Calculations on Au2PbPSb (Amm2) with GGA-PBE yield a density of electronic states g(E) within roughly 0.2 eV on either side of the Fermi level of 0.347 states/eV per atom. Calculations on Hf₂V₂Si₃Ge (Pm, monoclinic) (biaxially strained by +1.6% in the (001) plane) with SCAN yield a density of electronic states g(E) within roughly 0.2 eV on either side of the Fermi level of 0.527 states/eV per atom.